DFT results

Crystal; Symmetry; Case; Method; Remark; Result
YNi; P21/m; -; PBEsol+DMFT; -; "max. long-lived d moment (PM state) 0.042 Bohr magnetons; max. instantaneous d moment 0.995 Bohr magnetons; quasiparticle mass renormalization 1.118"
L12 Ni₃Al; -; -; PBEsol+DMFT; -; "max. long-lived d moment (PM state) 0.152 Bohr magnetons; max. instantaneous d moment 0.999 Bohr magnetons; quasiparticle mass renormalization 1.650"
manganese iron germanide (Mn₂FeGe₃); Cmmm, no. 65; -; PBEsol+DMFT; -; "max. long-lived d moment (PM state) 1.946 Bohr magnetons; max. instantaneous d moment 2.595 Bohr magnetons"
HfMnAu₄ intermetallic; P4/mmm, no. 123; under 16 GPa; PBEsol+DMFT; -; "max. long-lived d moment (PM state) 3.753 Bohr magnetons; max. instantaneous d moment 3.859 Bohr magnetons"
MgNi₂Zn₃ intermetallic; P6/mmm, no. 191; with the lattice vectors of MgPd₂Zn₃; PBEsol+DMFT; -; "max. long-lived d moment (PM state) 0.069 Bohr magnetons; max. instantaneous d moment 0.918 Bohr magnetons; quasiparticle mass renormalization 1.260"
MoCo₂ intermetallic; Immm, no. 71; +2% biaxial strain parallel to (001); PBEsol+DMFT; -; "max. long-lived d moment (PM state) 0.443 Bohr magnetons; max. instantaneous d moment 1.778 Bohr magnetons; quasiparticle mass renormalization 1.727"
hafnium zirconium molybdenum nitride (HfZr₂MoN₄); P6̄m2, no. 187; -; PBEsol+DMFT; -; "max. long-lived d moment (PM state) 0.169 Bohr magnetons; max. instantaneous d moment 1.683 Bohr magnetons; quasiparticle mass renormalization 1.072"
Mn₅SSe₃Te; R3m, no. 160; -; PBEsol+DMFT; not the ground state; "max. long-lived d moment (PM state) 4.544 Bohr magnetons; max. instantaneous d moment 4.584 Bohr magnetons"
Mn₂OsAl₃ intermetallic; P4/mmm, no. 123; -; PBEsol+DMFT; -; "max. long-lived d moment (PM state) 2.260 Bohr magnetons; max. instantaneous d moment 2.743 Bohr magnetons"
WNi₂Au intermetallic; P4/mmm, no. 123; -; PBEsol+DMFT; -; "max. long-lived d moment (PM state) 0.054 Bohr magnetons; max. instantaneous d moment 1.034 Bohr magnetons; quasiparticle mass renormalization 1.253"
cobalt aluminum germanide (Co₂AlGe₂); P3̄m1, no. 164; +2% biaxial strain parallel to (0001); PBEsol+DMFT; -; "max. long-lived d moment (PM state) 0.078 Bohr magnetons; max. instantaneous d moment 1.329 Bohr magnetons; quasiparticle mass renormalization 1.260"
Sc₂TiCo₃ intermetallic; P2/m, no. 10; -; PBEsol+DMFT; -; "max. long-lived d moment (PM state) 0.289 Bohr magnetons; max. instantaneous d moment 1.609 Bohr magnetons; quasiparticle mass renormalization 1.490"
VMo2S3Se3; P3m1; -; PBEsol+DMFT; -; "max. long-lived d moment (PM state) 0.583 Bohr magnetons; max. instantaneous d moment 1.945 Bohr magnetons; quasiparticle mass renormalization 1.403"
RuRh intermetallic; Pmmn, no. 59; -; PBEsol+DMFT; -; "max. long-lived d moment (PM state) 0.128 Bohr magnetons; max. instantaneous d moment 1.608 Bohr magnetons; quasiparticle mass renormalization 1.206"
scandium titanium ruthenium nitride (ScTi₂RuN); I4/mcm, no. 140; -; PBEsol+DMFT; -; "max. long-lived d moment (PM state) 0.155 Bohr magnetons; max. instantaneous d moment 1.555 Bohr magnetons; quasiparticle mass renormalization 1.174"
Pd₃Au intermetallic; I4/mmm, no. 139; -; PBEsol+DMFT; -; "max. long-lived d moment (PM state) 0.115 Bohr magnetons; max. instantaneous d moment 0.695 Bohr magnetons; quasiparticle mass renormalization 1.203"
VTiCN; R-3m; -; PBEsol+DMFT; -; "max. long-lived d moment (PM state) 0.223 Bohr magnetons; max. instantaneous d moment 1.752 Bohr magnetons; quasiparticle mass renormalization 1.263"
TiSiS4; I41/amd; -; PBEsol+DMFT; -; "max. long-lived d moment (PM state) 0.000 Bohr magnetons; max. instantaneous d moment 1.477 Bohr magnetons"
NbVPt₂ intermetallic; P4/mmm, no. 123; -; PBEsol+DMFT; -; "max. long-lived d moment (PM state) 0.410 Bohr magnetons; max. instantaneous d moment 1.940 Bohr magnetons; quasiparticle mass renormalization 1.282"
YTiAg4; Cmmm; on the lattice of YScAg4; PBEsol+DMFT; -; "max. long-lived d moment (PM state) 0.936 Bohr magnetons; max. instantaneous d moment 1.852 Bohr magnetons; quasiparticle mass renormalization 1.886"
niobium arsenide (Nb₃As); Pm3̄n, no. 223; -; PBEsol+DMFT; -; "max. long-lived d moment (PM state) 0.061 Bohr magnetons; max. instantaneous d moment 1.723 Bohr magnetons; quasiparticle mass renormalization 1.100"
delafossite PdCoO2; R-3m; +3.6% shear strain between [11-20] and [1-100]; PBEsol+DMFT; -; "max. long-lived d moment (PM state) 0.041 Bohr magnetons; max. instantaneous d moment 1.032 Bohr magnetons; quasiparticle mass renormalization 1.216"
iridium cobalt nickel silicide (IrCoNi₂Si₂); P4mm, no. 99; with the lattice vectors of IrPdNi₂Si₂; PBEsol+DMFT; -; "max. long-lived d moment (PM state) 0.706 Bohr magnetons; max. instantaneous d moment 1.490 Bohr magnetons; quasiparticle mass renormalization 1.764"
MnNiPtAl intermetallic; F4̄3m, no. 216; -; PBEsol+DMFT; -; "max. long-lived d moment (PM state) 3.692 Bohr magnetons; max. instantaneous d moment 3.821 Bohr magnetons"
manganese aluminum fluoride (MnAlF₅); Immm, no. 71; +0.8% biaxial strain parallel to (100); PBEsol+DMFT; -; "max. long-lived d moment (PM state) 4.929 Bohr magnetons; max. instantaneous d moment 4.936 Bohr magnetons"
Ni₂TaPO₇; Cm, no. 8; -; PBEsol+DMFT; not the ground state; "max. long-lived d moment (PM state) 1.900 Bohr magnetons; max. instantaneous d moment 1.928 Bohr magnetons"
L21 Co₂FeAl; -; -; PBEsol+DMFT; -; "max. long-lived d moment (PM state) 2.566 Bohr magnetons; max. instantaneous d moment 2.777 Bohr magnetons"
iron platinum antimonide (FePt₂Sb); I4/mmm, no. 139; with the lattice vectors of FeRh₂Sb; PBEsol+DMFT; -; "max. long-lived d moment (PM state) 2.354 Bohr magnetons; max. instantaneous d moment 2.582 Bohr magnetons"
TiIr2; Cmmm; -; PBEsol+DMFT; -; "max. long-lived d moment (PM state) 0.076 Bohr magnetons; max. instantaneous d moment 1.566 Bohr magnetons; quasiparticle mass renormalization 1.032"
FeIr₇ intermetallic; Fm3̄m, no. 225; under 15 GPa; PBEsol+DMFT; not the ground state; "max. long-lived d moment (PM state) 1.125 Bohr magnetons; max. instantaneous d moment 2.143 Bohr magnetons; quasiparticle mass renormalization 1.339"
iron copper nitride (FeCuN); P4/nmm, no. 129; under 12 GPa; PBEsol+DMFT; -; "max. long-lived d moment (PM state) 2.973 Bohr magnetons; max. instantaneous d moment 3.231 Bohr magnetons"
2H-CuAlO₂; P6₃/mmc, no. 194; [11̄00] axis strained uniaxially by -4.5%; PBEsol+DMFT; -; "max. long-lived d moment (PM state) 0.000 Bohr magnetons; max. instantaneous d moment 0.365 Bohr magnetons"